Calculated properties

stannite-type CuZn₂InS₄ was studied in r²SCAN, averaged at 300 K, over all directions, where its average hole effective mass equals 1.07 mₑ.